First-principles data

decomposition of surface-bound CH2CCHCH to surface-bound CHCHCCH and hydrogen adatom on Ru(10-15) | harmonic transition-state theory on r²SCAN+rVV10//rev-vdW-DF2 (remark: the same calculation in rev-vdW-DF2 missed its lab check on barriers) | log10(k1/s⁻¹), forward step, T = 200 °C: 8.6 | log10(k1/s⁻¹), forward step, T = 300 °C: 9.4 | log10(k1/s⁻¹), forward step, T = 400 °C: 10.0 | log10 of the backward rate constant in site⁻¹ s⁻¹ at 300 °C and unit coverages: 4.9
CH3NH* fragmentation step giving CH3* + NH* on an Mo(321) slab | harmonic transition-state theory on RPBE//rev-vdW-DF2 | log10(k1/s⁻¹), forward step, T = 200 °C: -2.3 | log10(k1/s⁻¹), forward step, T = 300 °C: 0.5 | log10(k1/s⁻¹), forward step, T = 400 °C: 2.4 | log10 of the backward rate constant in site⁻¹ s⁻¹ at 300 °C and unit coverages: -7.6
decomposition of surface-bound CNH2 to surface-bound CNH and hydrogen adatom on Rh(111) | harmonic transition-state theory on r²SCAN+rVV10//rev-vdW-DF2 (remark: the same calculation in rev-vdW-DF2 missed its lab check on barriers; the slab's lower magnetic state isn't used) | log10(k1/s⁻¹), forward step, T = 200 °C: -0.6 | log10(k1/s⁻¹), forward step, T = 300 °C: 1.7 | log10(k1/s⁻¹), forward step, T = 400 °C: 3.2 | log10 of the backward rate constant in site⁻¹ s⁻¹ at 300 °C and unit coverages: 3.2